Calculated properties

## GaSmO₃ (Pnma)
HSE results
remark: 4f levels left out
calculated bandgap: 5.8 eV

## AgIn2AsTe2 (Cc), temperature: 600, bands: hse06, carriers: electrons, doping: 19
strained cells' levels (r2SCAN, without spin-orbit coupling) results
conduction-band deformation potential: 5.1 eV

## MgHgGe2P4 (I-4), (121) surface
r2SCAN+rVV10 results
γ_surf: 0.9 J m-2

## Ge₂Te₃ (Cc)
r2SCAN+rVV10 results
modulus of rigidity (G): 12 GPa
E-modulus: 29 GPa

## Heusler MnPd₂Ge (Fm-3m)
r²SCAN results
highest magnetic moment on any atom: 4.11 μB
magnetization: 0.85 T
magnitude of the spin polarization at the Fermi level: 6 %
energetic preference for ferromagnetism over the lowest-lying alternative ordering: 29 meV per magnetic atom
expt.: saturation moment per atom 0.8 μB (L2_1, additional phase present)

## B1 MgS, temperature: 300, bands: hse06, carriers: holes, doping: 19
AMSET without the carriers' screening of phonons (r2SCAN's bands fitted to HSE06's, with spin-orbit coupling) results
p-type carrier mobility at room temperature computed with AMSET: 16 cm² V⁻¹ s⁻¹
μ_h (AMSET, 300 K, second-best axis): 16 cm² V⁻¹ s⁻¹
POP share of the total hole scattering rate at room temperature (pure crystal): 87 %
hole POP scattering rate at room temperature (undoped crystal): 83.6 per ps
μ_h (p = 10¹⁹ cm⁻³, 300 K, AMSET): 11 cm² V⁻¹ s⁻¹
electrical conductivity σ computed with AMSET for 10¹⁹ cm⁻³ hole doping at room temperature: 18 S/cm

## AgBa(001) slab (Pnma)
r2SCAN+rVV10 results
workfunction: 2.4 eV

## Ga₆Ca₅O₁₄(111) slab (Cmc2₁)
r²SCAN results
γ_surf: 1.1 J m-2